Calculated properties

Q: What does PBE give for tetragonal YAuCs2I6 (space group P4/mmm)?
A: The cell volume per atom is 48.0 A^3/atom.

Task: estimate the r2SCAN result for orthorhombic SnIn2CuAu4 (space group Pmm2) (pressurized to 4 GPa).
Answer: cell volume per atom 19.1 A^3/atom

Task: estimate the PET-OMat-S (machine-learned potential) result for B2 MoW (space group Pm-3m).
Answer: cell volume per atom 16.0 A^3/atom

Task: estimate the PET-MAD-S 1.6 (machine-learned potential) result for SbGaN2 (space group P3m1).
Answer: cell volume per atom 16.5 A^3/atom